First-principles data

formula  system  functional  shortest bond from adsorbate Rh to surface Rh [Å]  shortest adsorbate-to-substrate C–Rh bond distance [Å]  shortest adsorbate-to-substrate O–Rh bond distance [Å]  maximum Rh-C bond length within the adsorbate [Å]  maximum C-O bond length within the adsorbate [Å]  maximum Rh-O bond length within the adsorbate [Å]
Rh(hfac)(CO)2 adsorbed on Rh(211) precovered with 5.6 NH per nm²  1.78 nm² cell, hfac: hexafluoroacetylacetonate  rev-vdW-DF2  2.73  1.93  2.23  2.05  1.39  2.18